Computed values

## c-CH2CH2CH2CH2CH2CH2CHCH/Ir(100)
optB88-vdW//rev-vdW-DF2 results
remark: the same calculation in rev-vdW-DF2 missed its lab check
adsorption energy (negative if bound): -2.03 eV
formation energy (against CH4(g) and H2(g)): 4.79 eV